reaction Ti(N(CH3)2)3Cp(g) + 2 [Al(N(CH3)2)3]2(g) → Al3Ti(s) + AlCp(g) + 15 CH3NCH2(g) + 15/2 H2(g)
functional: RPBE//rev-vdW-DF2
remark: this method missed its lab check, putting depositions too far uphill
E_elec(products) − E_elec(reactants): 19.50 eV
reaction free energy ΔG(T = 200 °C, p_i = 1 bar for each gas): 1.50 eV
reaction free energy ΔG(T = 300 °C, p_i = 1 bar for each gas): -1.66 eV
reaction free energy ΔG(T = 400 °C, p_i = 1 bar for each gas): -4.82 eV

isolated neutral Ni–Sb diatomic system, lowest-energy electronic solution found, vs. two non-interacting atoms
functional: scalar-relativistic Hartree-Fock
remark: not checked against measurements
interaction energy at a separation of 1.3 Å: 44.26 eV
interaction energy at a separation of 1.4 Å: 29.78 eV
interaction energy at a separation of 1.5 Å: 19.90 eV
interaction energy at a separation of 1.6 Å: 13.36 eV
interaction energy at a separation of 1.8 Å: 6.203 eV
interaction energy at a separation of 2 Å: 3.073 eV

wurtzite zinc oxide [P63mc, No. 186], Te_O, charge 0, atom: Zn with 3 O at 1.96 Å and 1 Te at 2.47 Å, 2.5 Å from the defect
functional: DFT (r2SCAN)
ground-state partial charge on zinc from Bader analysis: 1.10 e
Zn Bader charge variation ΔQ with respect to the perfect lattice: -0.17 e

SiMe3(NMe2) adsorbed on fluorinated rutile TiO2(110), with 5.2 terminal F and 5.2 bridging F per nm², adsorbed without dissociation, 0.87/nm²
functional: RPBE-D3//r2SCAN+rVV10
remark: not checked against measurements; the gap nearly closes, so it's sensitive to the cell and method; depends on the slab's thickness; the surface is metastable, as it has a lower form
electronic adsorption energy ΔE_ads, exothermic negative: -0.97 eV